| crystal | space group | functional | result |
|---|---|---|---|
| chromium nickel palladium arsenide Cr$_4$Ni$_3$PdAs$_4$ | Pm | r2SCAN meta-GGA | net magnetization 1.0 μ_B/atom |
| intermetallic Tc$_2$Al$_3$ | P$\bar{3}$m1 | r2SCAN meta-GGA | K$_0$ 151 GPa |